1. MgAl2Zr6N9 (R3m): DFT (r2SCAN) reflectance difference between polarizations at 555 nm 2 points
2. Rb4K4Pt (I4/m): DFT (r2SCAN) reflectance difference between polarizations at 555 nm 27 points